Simulation summary

At the RPBE//r²SCAN+rVV10 level, the etch step (*O)3SiF + HF(g) → (*O)2SiF2 + *OH (HF breaking the Si-O back bond) on amorphous SiO2 with 4.1 OH per nm² (at a site where one Si atom starts bonded to F at 1.59, O at 1.60, O at 1.63, O at 1.63 Å, 1.45 nm² cell) (remark: r2SCAN+rVV10 missed its lab check on barriers; one patch of a glass that a learned potential made; one site of one small amorphous model; the reference surface relaxed to a lower form; the surface is metastable, as it has a lower form) shows an activation barrier (from the adsorbed state) of 1.16 eV.